Simulation summary

[r2SCAN+D3(BJ)] ordered Sn0.5Ge0.5Se2 (space group C2/m), -1.5% biaxial strain in the (100) plane: strain energy per atom = 5.286 meV/atom, average in-plane stress (tensile positive) = -2.352 GPa